Computed values

MgCo3O6 (C2/m, No. 12) by r²SCAN+U => net magnetization 0.00 μB/atom
Cr2O3(SO4)2 (P-1, No. 2) by r²SCAN+U => net magnetization 0.00 μB/atom
Ti2PTe2 (R-3m) by PBE => net magnetization 0.00 μB/atom
LaICl3 (P21/m, No. 11) by r²SCAN+rVV10 => net magnetization 0.00 μB/atom